{"compound": "Ca4H6BrCl", "space_group": "#12", "system": "under uniaxial strain of +1.5% in the [010] direction", "method": "B3PW91", "theoretical smallest direct gap [eV]": 3.186}
{"compound": "yttrium gallium aluminum nitride (Y4GaAlN6)", "space_group": "#12", "method": "PBEsol", "energy of formation [eV/atom]": -1.33}